Se3S (C2) | r2SCAN+rVV10 | energy of formation 0.0 eV/atom
Li2LuYTe4 (P2/m) | r2SCAN+rVV10 | bulk modulus 41 GPa
VIrGe (111) (F-43m) | r2SCAN meta-GGA | surface energy 2.0 J/m2
SrLaAlO4 (100) (C2/m) | r2SCAN meta-GGA | surface energy 0.8 J/m2
Lu2Ti2O5Se2 (I4/mmm) | r2SCAN meta-GGA | bulk modulus 64 GPa
PbZrI6 (P-31c) | r2SCAN+rVV10 | bulk modulus 12 GPa
Rb2Ta2WTeO12 (10-3) (C2/m) | r2SCAN meta-GGA (remark: may be polar) | surface energy 1.1 J/m2
CaGe(BO3)2 (R-3) | HSE06 hybrid DFT | volume 10 Å³/atom
Ba4InAs3Te (Pbam), neutral vacant tellurium site, Te-rich chemical potentials | r2SCAN+rVV10 | defect formation energy 4.3 eV
Hf3IrSi3 (C2/m) | r2SCAN meta-GGA | mean energy of a set of vacancies 1.61 eV
Ac2ZnO4 (P42/ncm) | r2SCAN meta-GGA | energy of formation -3.0 eV/atom
Hf2GeAs (P63/mmc) | r2SCAN meta-GGA | net moment 0.0 μB/atom